Compound & Case & Theory & d_NN(Hf–Te) at q = +1 [Å] & off-center distance of the Hf dopant, charge state +1 [Å] \\
\hline
sphalerite-type CdTe & Hf_Cd & DD-RSH-CAM & 2.81 & 0.05 \\